First-principles data

Q: What does r2SCAN give for RhAs2O6 in C2/m?
A: The magnetic moment is 0.00 μB per atom.

Q: What does r2SCAN give for MoOs2Ir in Cmcm?
A: The magnetic moment is 0.00 μB per atom.

Task: estimate the r²SCAN+D4 result for (SCl2)(POCl3) in P-1.
Answer: magnetic moment 0.00 μB per atom

Q: What does HSE06+D3 give for BaPb2I6 in P-6m2?
A: The magnetic moment is 0.00 μB per atom.

Task: estimate the r2SCAN result for Cs2KZrOF5 in I4mm.
Answer: magnetic moment 0.00 μB per atom

Q: What does HSE06 give for Li2ZnTiO4 in I-42m?
A: The magnetic moment is 0.00 μB per atom.

Q: What does r2SCAN give for TaOsIrSi in C2/m?
A: The magnetic moment is 0.00 μB per atom.

Q: What does r2SCAN give for orthorhombic BaBr2 in Pnma?
A: The magnetic moment is 0.00 μB per atom.

Q: What does r2SCAN give for MgZrSe2 in P6_3/mmc?
A: The magnetic moment is 0.00 μB per atom.

Q: What does r²SCAN+rVV10 give for Rb3PbCr2O4 in P1 (remark: the magnetic order is undecided)?
A: The magnetic moment is 0.15 μB per atom.

Q: What does r2SCAN give for Tc5SiB2 in I4/mcm?
A: The magnetic moment is 0.00 μB per atom.

Q: What does r²SCAN+U+rVV10 give for Mn3Fe2O6 in C2/m?
A: The magnetic moment is 0.00 μB per atom.